Compound & Space group & Case & Theory & N(E) within ~0.2 eV of E$_F$ [states/eV per atom] \\
\hline
Rh$_6$TiV & P4/mmm & - & r²SCAN+SOC & 0.630 \\
Pd$_2$TiCa & P4/mmm & in the CaTiNi$_2$ lattice & DFT (LDA) & 0.983 \\
ZrHfCS & P6$_3$mc & - & DFT (LDA) & 0.203 \\
PdNiTe4 & P2/m & +6.75% shear strain between [001] and [010] & OFR2 & 0.489 \\